Relaxed structures from a DFT study of S on As's site at the Al core of the 90° Shockley partial in AlAs (F-43m)

They can include metastable forms and reference structures, such as a clean host or a free molecule. Learned potentials proposed many of the starting structures, and made any amorphous part.

The defect in the dipole's cell (Al288As287S, charge +1), relaxed in r2SCAN:
576
Lattice="19.6482 -19.728 0.0167 22.0094 19.728 -0.0284 0 0 16.0645" pbc="T T T"
As 15.678 -13.552 0.011
Al 18.008 -12.733 0.01
As 17.978 -10.269 0.007
As 10.981 -10.244 0.016
Al 20.304 -9.454 0.005
As 20.344 -6.991 0.006
As 27.227 -7.008 0.001
Al 22.665 -6.165 0.002
Al 29.535 -6.22 0.022
Al 8.596 -6.125 0.022
As 29.603 -3.751 0.018
As 36.267 -3.796 -0.006
As 15.877 -3.693 0.012
As 22.801 -3.701 0
Al 3.782 -2.864 0.029
Al 18.238 -2.866 0.005
As 18.601 -0.424 -0.005
Al 1.095 0.418 0.012
Al 7.923 0.385 0.035
As 35.471 2.839 0.01
As 21.207 2.877 -0.004
Al 23.535 3.714 -0.006
Al 37.797 3.713 -0.014
Al 16.699 3.762 -0.001
As 30.652 6.124 0.04
As 16.756 6.202 0.007
As 23.638 6.173 0
Al 19.052 7.003 0.001
Al 25.966 6.987 0.007
Al 32.985 6.987 0.001
As 12.15 9.42 -0.01
As 19.061 9.454 0.008
As 25.994 9.451 0.003
Al 14.451 10.215 0.029
Al 21.359 10.281 -0.001
Al 28.319 10.277 0.016
As 21.308 12.741 -0.005
As 28.288 12.743 -0.002
Al 16.711 13.482 -0.001
Al 23.611 13.564 -0.004
As 23.488 16.023 -0.018
Al 18.872 16.831 -0.019
As 3.436 -0.418 0.069
Al 30.638 3.639 0.1
As 14.422 12.662 0.075
Al 31.917 -3.019 0.231
Al 13.99 0.625 0.255
As 32.474 -0.609 0.745
Al 11.667 0.616 1.371
As 34.774 -0.614 1.751
As 12.252 -3.572 1.852
As 28.856 -0.474 1.943
Al 24.385 0.428 1.934
As 10.974 2.935 1.923
As 16.974 -16.839 2.014
Al 19.29 -16.014 2.018
As 19.173 -13.557 2.016
As 26.066 -13.537 1.989
Al 14.477 -12.754 2.02
Al 21.487 -12.742 2.013
As 14.472 -10.27 2.013
As 21.452 -10.283 2.01
As 28.334 -10.283 1.996
Al 23.76 -9.457 2.01
Al 30.648 -9.528 2.009
Al 9.822 -9.393 2.035
Al 16.813 -9.447 2.016
As 30.638 -7.093 2.016
As 16.856 -6.977 2.02
As 23.79 -6.999 2.008
As 9.833 -6.898 2.023
Al 19.198 -6.163 2.014
Al 26.099 -6.191 2.006
Al 12.185 -6.056 1.952
As 5.022 -3.675 2.028
As 19.344 -3.7 2.022
As 26.2 -3.727 2
Al 35.142 -3.046 2.019
Al 21.684 -2.862 2.005
Al 28.504 -2.935 2.017
Al 7.342 -2.79 2.049
Al 14.706 -2.806 1.986
As 22.037 -0.412 1.986
Al 17.562 0.413 2.031
Al 39.315 0.436 1.97
As 4.225 2.865 2
As 17.777 2.872 2.007
As 24.704 2.878 1.992
Al 34.195 3.597 2.02
Al 6.49 3.744 1.961
Al 20.08 3.707 2.008
Al 27.067 3.683 2.003
Al 13.24 3.801 1.971
As 34.146 6.097 2.001
As 13.296 6.233 2.005
As 20.181 6.165 2.009
As 27.143 6.153 2.01
Al 8.713 7.005 1.956
Al 15.605 6.989 2.015
Al 22.488 7 2.009
As 15.608 9.432 2.033
As 22.517 9.462 2.008
As 29.511 9.452 2.023
Al 17.902 10.253 2.016
Al 24.832 10.288 2.01
As 17.857 12.707 2.018
As 24.8 12.753 2.003
Al 20.144 13.548 2.005
Al 27.118 13.59 2.009
As 20.024 16.007 1.991
Al 22.309 16.851 1.99
As 21.984 19.306 1.985
Al 32.927 -6.31 2.124
As 15.285 -0.417 2.061
Al 4.637 0.422 2.056
Al 29.486 6.965 2.052
As 7.018 -0.347 2.178
As 31.767 2.789 2.155
As 32.885 -3.872 2.267
Al 31.082 0.416 2.48
As 11.808 -0.389 3.679
Al 11.197 -2.755 3.927
As 38.109 -0.419 3.919
Al 27.709 0.417 3.898
Al 35.731 0.425 3.887
As 20.44 -16.852 4.024
Al 22.743 -16.027 4.028
As 15.675 -13.559 4.023
As 22.63 -13.573 4.022
Al 24.93 -12.753 4.015
Al 18.005 -12.739 4.022
As 10.987 -10.264 4.036
As 17.979 -10.277 4.019
As 24.885 -10.301 4.015
Al 20.304 -9.461 4.018
Al 27.187 -9.502 4.008
Al 13.313 -9.395 4.014
As 27.184 -7.061 4.015
As 20.345 -7 4.016
As 13.333 -6.903 3.993
Al 29.497 -6.343 4.024
Al 22.663 -6.169 4.014
Al 15.697 -6.12 4.024
Al 8.673 -6.003 4.037
As 29.49 -3.922 4.008
As 36.274 -3.772 4.049
As 15.804 -3.653 4.032
As 22.797 -3.709 4.008
As 8.706 -3.487 4.041
Al 3.786 -2.873 4.028
Al 18.195 -2.85 4.021
Al 25.113 -2.882 4.004
As 3.439 -0.423 4.019
As 25.411 -0.425 3.976
Al 1.118 0.423 3.999
Al 14.105 0.398 4.034
Al 20.936 0.422 4.025
As 28.219 2.842 4.033
As 14.331 2.867 3.962
As 21.22 2.876 4.011
As 35.448 2.869 4.009
As 7.566 3.007 3.997
Al 16.631 3.69 4.005
Al 23.547 3.711 4.003
Al 37.793 3.707 3.987
Al 9.866 3.784 3.951
As 16.723 6.148 4.02
As 9.857 6.227 3.959
As 23.652 6.176 4.011
Al 12.154 7.015 4.007
Al 19.026 6.973 4.015
Al 25.979 7.002 4.015
Al 32.988 6.97 4.02
As 19.05 9.429 4.019
As 12.145 9.451 4.017
As 26.019 9.475 4.013
Al 14.459 10.206 4.047
Al 21.349 10.269 4.016
Al 28.348 10.321 4.023
As 21.306 12.729 4.01
As 28.353 12.809 4.009
Al 16.712 13.498 4.033
Al 23.61 13.558 4.007
As 23.491 16.016 3.995
Al 18.868 16.854 3.987
As 18.595 -0.41 4.076
As 30.648 6.116 4.083
As 14.44 12.642 4.091
Al 30.624 3.632 4.151
Al 31.699 -3.045 4.27
Al 8.047 0.61 4.271
As 31.19 -0.624 4.804
Al 10.371 0.608 5.371
As 28.879 -0.62 5.78
As 34.803 -0.476 5.927
Al 39.295 0.425 5.937
As 10.985 2.936 5.936
As 16.954 -16.848 6.025
Al 19.277 -16.025 6.031
As 19.164 -13.565 6.033
As 26.064 -13.536 6.039
Al 21.481 -12.751 6.032
Al 14.511 -12.716 6.032
As 21.444 -10.291 6.029
As 28.336 -10.282 6.018
As 14.488 -10.244 6.019
Al 23.752 -9.467 6.021
Al 30.644 -9.507 6.043
Al 9.823 -9.396 6.044
Al 16.827 -9.439 6.026
As 16.869 -6.977 6.018
As 23.775 -7.012 6.024
As 9.834 -6.901 6.042
Al 19.208 -6.163 6.022
Al 26.084 -6.221 6.024
Al 12.184 -6.057 6.022
As 26.161 -3.767 6.022
As 5.001 -3.704 6.029
As 19.355 -3.706 6.011
As 12.245 -3.569 6.025
Al 28.467 -3.041 6.005
Al 21.692 -2.867 6.017
Al 35.117 -2.943 6.037
Al 7.31 -2.806 6.049
As 22.053 -0.42 6.024
Al 24.368 0.44 6.003
As 4.216 2.87 6.026
As 17.756 2.869 6.016
As 24.688 2.888 6.018
Al 6.491 3.743 6.034
Al 13.272 3.73 5.977
Al 20.071 3.696 6.014
Al 27.038 3.707 6.018
As 13.291 6.18 6
As 20.175 6.158 6.021
As 27.135 6.171 6.029
As 34.193 6.175 6.029
Al 8.714 7.001 5.979
Al 15.594 6.972 6.029
Al 22.486 6.989 6.018
As 22.514 9.452 6.021
As 29.507 9.468 6.037
Al 17.902 10.237 6.027
Al 24.829 10.276 6.019
As 17.867 12.688 6.028
As 24.791 12.738 6.013
Al 20.146 13.553 6.014
Al 27.108 13.569 6.01
As 20.026 16.017 5.996
Al 22.313 16.858 5.997
As 21.999 19.317 5.975
As 30.636 -7.067 6.053
Al 32.936 -6.301 6.111
Al 14.67 -2.787 6.056
As 6.748 -0.411 6.106
Al 4.472 0.412 6.065
Al 17.401 0.423 6.067
Al 34.272 3.708 6.053
Al 29.474 6.988 6.066
As 15.604 9.419 6.052
As 32.903 -3.859 6.198
As 15.015 -0.346 6.175
As 31.944 2.84 6.174
Al 32.591 0.459 6.49
As 10.221 -0.395 7.676
Al 10.825 -2.76 7.923
Al 27.95 0.422 7.915
Al 35.956 0.404 7.887
Al 9.884 3.763 7.949
As 20.431 -16.855 8.042
Al 22.733 -16.031 8.047
As 15.678 -13.552 8.042
As 22.633 -13.57 8.041
Al 18.007 -12.733 8.043
Al 24.923 -12.71 8.032
As 17.978 -10.269 8.039
As 24.897 -10.26 8.032
Al 20.304 -9.454 8.037
Al 27.207 -9.463 8.025
Al 13.323 -9.423 8.033
As 20.344 -6.99 8.036
As 27.227 -7.008 8.034
As 13.363 -6.947 8.01
Al 22.664 -6.165 8.033
Al 8.599 -6.123 8.05
Al 15.724 -6.15 8.031
As 36.267 -3.796 8.024
As 15.885 -3.693 8.002
As 22.801 -3.7 8.03
Al 3.788 -2.864 8.031
Al 18.244 -2.865 8.023
Al 25.122 -2.867 8.023
As 18.604 -0.423 8.021
As 25.57 -0.419 7.952
As 38.258 -0.431 7.974
Al 1.094 0.418 8.048
Al 20.921 0.426 8.011
As 35.47 2.84 8.042
As 7.63 2.862 8.018
As 21.209 2.878 8.025
As 28.249 2.863 8.005
As 14.419 3.026 8.01
Al 23.536 3.715 8.024
Al 37.797 3.713 8.018
Al 16.704 3.765 8.027
As 9.853 6.204 7.982
As 16.758 6.204 8.037
As 23.639 6.174 8.031
Al 12.159 6.981 8.008
Al 19.054 7.005 8.032
Al 25.966 6.989 8.037
Al 32.985 6.987 8.042
As 12.15 9.42 8.021
As 19.062 9.455 8.038
As 25.995 9.453 8.033
Al 21.36 10.282 8.028
Al 28.32 10.278 8.043
As 21.309 12.742 8.024
As 28.29 12.745 8.028
Al 16.711 13.483 8.029
Al 23.613 13.565 8.017
As 23.493 16.024 8.007
Al 18.872 16.832 8.008
As 10.981 -10.244 8.065
Al 29.535 -6.22 8.055
As 29.603 -3.751 8.051
As 8.512 -3.667 8.102
As 3.435 -0.419 8.108
Al 7.926 0.388 8.079
Al 30.638 3.64 8.133
As 30.652 6.124 8.072
Al 14.452 10.216 8.059
As 14.422 12.663 8.106
Al 31.917 -3.019 8.264
Al 14.014 0.627 8.26
As 32.474 -0.609 8.777
Al 11.685 0.636 9.336
As 12.325 -3.586 9.826
As 34.775 -0.614 9.782
As 10.983 2.937 9.949
As 16.973 -16.84 10.046
As 19.173 -13.557 10.048
As 26.066 -13.535 10.024
Al 21.487 -12.742 10.047
As 14.476 -10.273 10.045
As 21.452 -10.282 10.043
As 28.335 -10.284 10.029
Al 23.76 -9.455 10.043
Al 30.648 -9.528 10.041
Al 16.817 -9.448 10.049
As 30.638 -7.093 10.048
As 23.79 -6.997 10.04
Al 19.204 -6.161 10.045
Al 26.099 -6.19 10.038
Al 12.201 -6.074 9.998
As 19.346 -3.697 10.047
As 26.2 -3.726 10.033
Al 21.686 -2.86 10.034
Al 28.504 -2.934 10.05
Al 14.787 -2.8 9.992
As 28.855 -0.474 9.975
As 22.038 -0.41 10.017
Al 24.387 0.428 9.965
Al 39.311 0.436 10.001
As 4.231 2.854 10.034
As 17.784 2.879 10.037
As 24.704 2.879 10.023
Al 6.491 3.747 9.998
Al 20.086 3.709 10.038
Al 27.068 3.684 10.034
Al 13.248 3.807 9.995
As 34.148 6.094 10.037
As 13.299 6.238 10.035
As 20.182 6.167 10.041
As 27.144 6.154 10.041
Al 8.714 7.004 9.989
Al 15.608 6.992 10.045
Al 22.489 6.998 10.04
As 22.513 9.459 10.039
Al 17.902 10.254 10.047
Al 24.827 10.281 10.038
As 17.857 12.707 10.048
As 24.782 12.744 10.031
Al 20.144 13.547 10.033
Al 27.095 13.574 10.027
As 20.021 16.006 10.018
Al 22.304 16.85 10.012
As 21.98 19.304 10.017
Al 19.289 -16.014 10.05
Al 14.479 -12.757 10.052
Al 9.817 -9.378 10.079
As 16.863 -6.976 10.05
As 9.822 -6.861 10.077
As 4.974 -3.692 10.06
Al 35.143 -3.047 10.05
Al 7.278 -2.838 10.126
As 15.299 -0.4 10.086
Al 4.644 0.406 10.096
Al 17.579 0.421 10.059
Al 34.196 3.595 10.054
Al 29.488 6.966 10.083
As 15.608 9.434 10.064
As 29.511 9.455 10.054
Al 32.927 -6.31 10.156
As 7.038 -0.383 10.232
As 31.767 2.788 10.188
As 32.886 -3.872 10.299
Al 31.082 0.416 10.512
As 11.847 -0.271 11.697
Al 11.779 -2.625 11.949
Al 27.709 0.418 11.931
Al 35.73 0.423 11.919
Al 24.928 -12.75 12.047
As 24.884 -10.299 12.048
Al 27.187 -9.502 12.04
Al 13.32 -9.406 12.047
As 27.184 -7.061 12.047
As 20.347 -6.997 12.049
As 13.352 -6.911 12.026
Al 22.664 -6.167 12.046
As 29.491 -3.922 12.041
As 22.795 -3.706 12.042
Al 25.112 -2.881 12.037
As 25.411 -0.424 12.008
As 38.107 -0.42 11.952
Al 1.111 0.423 12.031
As 14.35 2.906 11.996
As 21.221 2.877 12.044
As 35.449 2.866 12.042
As 7.573 3 12.029
Al 16.651 3.707 12.038
Al 23.548 3.71 12.036
Al 37.793 3.705 12.019
Al 9.873 3.781 11.982
As 9.86 6.224 11.99
As 23.65 6.173 12.043
Al 12.156 7.015 12.039
Al 19.032 6.977 12.048
Al 25.976 6.995 12.047
As 12.146 9.45 12.049
As 26.008 9.467 12.045
Al 21.347 10.267 12.048
As 21.298 12.726 12.042
As 28.303 12.785 12.042
Al 23.599 13.551 12.039
As 23.462 16.008 12.026
Al 18.868 16.853 12.018
As 20.441 -16.852 12.056
Al 22.746 -16.034 12.06
As 15.676 -13.561 12.055
As 22.63 -13.577 12.054
Al 18.006 -12.739 12.054
As 10.989 -10.261 12.069
As 17.981 -10.277 12.052
Al 20.306 -9.459 12.051
Al 29.497 -6.343 12.056
Al 15.716 -6.121 12.057
Al 8.588 -6.024 12.071
As 36.274 -3.773 12.081
As 15.827 -3.65 12.067
S 8.415 -3.623 12.086
Al 3.746 -2.88 12.058
Al 18.216 -2.846 12.054
As 3.431 -0.429 12.051
As 18.599 -0.405 12.11
Al 20.941 0.424 12.058
Al 14.167 0.452 12.07
As 28.219 2.843 12.065
As 30.649 6.116 12.115
As 16.729 6.16 12.052
Al 32.989 6.97 12.052
As 19.048 9.432 12.051
Al 14.459 10.206 12.079
Al 28.336 10.298 12.055
As 14.44 12.642 12.123
Al 16.712 13.498 12.065
Al 30.624 3.632 12.183
Al 31.7 -3.045 12.302
Al 8.066 0.608 12.303
As 31.19 -0.624 12.836
Al 10.373 0.612 13.444
As 28.88 -0.62 13.812
As 28.336 -10.284 14.049
Al 12.195 -6.075 14.041
Al 28.467 -3.041 14.038
Al 7.223 -2.865 14.047
As 34.803 -0.477 13.96
Al 24.368 0.44 14.036
Al 39.292 0.424 13.969
As 10.991 2.941 13.971
Al 13.279 3.737 14.019
Al 20.074 3.697 14.049
As 13.291 6.185 14.035
Al 8.716 6.999 14.011
As 24.769 12.725 14.049
Al 20.145 13.552 14.05
As 20.021 16.016 14.032
Al 22.306 16.857 14.036
As 21.996 19.316 14.007
As 16.954 -16.849 14.058
Al 19.276 -16.025 14.063
As 19.164 -13.566 14.065
As 26.064 -13.535 14.068
Al 21.481 -12.751 14.062
Al 14.514 -12.718 14.064
As 21.444 -10.29 14.061
As 14.493 -10.247 14.053
Al 23.751 -9.466 14.054
Al 30.644 -9.508 14.076
Al 9.817 -9.384 14.065
Al 16.83 -9.439 14.058
As 30.636 -7.068 14.085
As 16.875 -6.976 14.054
As 23.775 -7.011 14.057
As 9.821 -6.867 14.054
Al 32.936 -6.301 14.143
Al 19.213 -6.161 14.057
Al 26.084 -6.22 14.057
As 26.16 -3.767 14.054
As 4.935 -3.729 14.064
As 19.354 -3.703 14.053
As 12.299 -3.577 14.106
Al 21.692 -2.866 14.053
Al 35.118 -2.943 14.071
Al 14.735 -2.776 14.113
As 6.762 -0.449 14.113
As 22.053 -0.419 14.059
Al 4.481 0.397 14.089
Al 17.408 0.428 14.106
As 4.222 2.86 14.056
As 17.759 2.873 14.052
As 24.689 2.889 14.052
Al 6.492 3.746 14.061
Al 27.039 3.707 14.052
Al 34.273 3.705 14.084
As 20.174 6.157 14.055
As 27.135 6.171 14.062
As 34.195 6.172 14.058
Al 15.595 6.974 14.064
Al 22.485 6.986 14.052
Al 29.476 6.987 14.099
As 15.604 9.42 14.085
As 22.508 9.447 14.054
As 29.505 9.469 14.07
Al 17.902 10.237 14.061
Al 24.822 10.266 14.055
As 17.866 12.688 14.062
Al 27.081 13.548 14.057
As 32.903 -3.86 14.23
As 15.019 -0.331 14.22
As 31.944 2.84 14.206
Al 32.592 0.459 14.523
As 10.227 -0.394 15.731
Al 27.949 0.421 15.948
Al 35.956 0.404 15.921
As 13.362 -6.946 16.039
As 8.506 -3.669 16.038
Al 10.822 -2.762 15.979
As 25.57 -0.42 15.985
As 38.258 -0.431 16.009
Al 20.919 0.425 16.047
As 7.629 2.86 16.038
As 28.249 2.863 16.038
As 14.414 3.021 16.05
Al 9.883 3.761 15.986
As 9.852 6.203 16.015
Al 12.158 6.981 16.045
As 20.431 -16.855 16.073
Al 22.734 -16.031 16.074
As 22.633 -13.57 16.07
Al 24.923 -12.71 16.063
As 24.897 -10.26 16.063
Al 27.207 -9.464 16.057
Al 13.322 -9.423 16.063
Al 15.722 -6.149 16.062
Al 25.122 -2.867 16.056
